First-principles data

Task: estimate the r2SCAN result for CaMg$_{2}$Ir (No. 63) (under biaxial strain of +0.5% in the (001) plane).
Answer: longest distance from Ir to its first shell of neighbours 3.063 Å and strain normal to the (001) plane -0.400 %

Task: estimate the HSE06 result for Ba$_{3}$IrO$_{6}$ (No. 12) (under biaxial strain of +1.2% in the (010) plane).
Answer: longest distance from Ir to its first shell of neighbours 1.942 Å and strain normal to the (010) plane -1.190 %

Q: What does r2SCAN give for PtSn4-type IrSn$_{4}$ (under biaxial strain of -3.6% in the (010) plane)?
A: The longest distance from Ir to its first shell of neighbours is 2.738 Å and the strain normal to the (010) plane is 2.740 %.

Q: What does HSE06 give for arsenopyrite-type IrN$_{2}$ (+0.5% strain applied along the [010] axis)?
A: The longest distance from Ir to its first shell of neighbours is 2.120 Å and the mean transverse strain is -0.056 %.

Q: What does PBEsol give for Ti$_{6}$Co$_{5}$Ir (No. 71)?
A: The longest distance from Ir to its first shell of neighbours is 2.967 Å.

Task: estimate the r2SCAN result for Ir3B2 (Imma) (-1.5% uniaxial strain along [001]).
Answer: longest distance from Ir to its first shell of neighbours 2.311 Å and mean transverse strain 0.435 %

Task: estimate the PBEsol result for Fe$_{3}$Ir$_{3}$Co$_{8}$ (No. 65) (-3% strain applied along the [010] axis).
Answer: longest distance from Ir to its first shell of neighbours 2.602 Å and mean transverse strain 1.004 %